r²SCAN and HSE06 run on EuAl2S4 (Cccm) finished: frequency of the most intense IR-active phonon = 396 cm-1, maximum IR mode intensity = 891 km/mol, ΣI_IR = 2810 km/mol, maximum polar-mode LO frequency ω_LO = 517 cm-1
r²SCAN and HSE06 run on BaCrO6Se (C2, No. 5) finished: frequency of the most intense IR-active phonon = 416 cm-1, maximum IR mode intensity = 1237 km/mol, ΣI_IR = 6611 km/mol, maximum polar-mode LO frequency ω_LO = 761 cm-1
r²SCAN+rVV10 and r²SCAN run on Ba2SSe (R-3m, No. 166) finished: frequency of the most intense IR-active phonon = 158 cm-1, maximum IR mode intensity = 466 km/mol, ΣI_IR = 1133 km/mol, maximum polar-mode LO frequency ω_LO = 238 cm-1
r2SCAN run on BiLaO2S (P3m1, No. 156) finished: frequency of the most intense IR-active phonon = 165 cm-1, maximum IR mode intensity = 1542 km/mol, ΣI_IR = 5251 km/mol, maximum polar-mode LO frequency ω_LO = 506 cm-1
r2SCAN run on BrOPr (P4/nmm, No. 129) finished: frequency of the most intense IR-active phonon = 340 cm-1, maximum IR mode intensity = 1268 km/mol, ΣI_IR = 1766 km/mol, maximum polar-mode LO frequency ω_LO = 543 cm-1
r2SCAN run on BaPtF6 (R-3) finished: frequency of the most intense IR-active phonon = 552 cm-1, maximum IR mode intensity = 770 km/mol, ΣI_IR = 1558 km/mol, maximum polar-mode LO frequency ω_LO = 613 cm-1
r²SCAN+rVV10 and r²SCAN run on HoKS2 (R-3m, No. 166) finished: frequency of the most intense IR-active phonon = 187 cm-1, maximum IR mode intensity = 1081 km/mol, ΣI_IR = 1379 km/mol, maximum polar-mode LO frequency ω_LO = 305 cm-1
r2SCAN run on Y2AgCuO4 (P-6m2) finished: frequency of the most intense IR-active phonon = 323 cm-1, maximum IR mode intensity = 2961 km/mol, ΣI_IR = 4790 km/mol, maximum polar-mode LO frequency ω_LO = 730 cm-1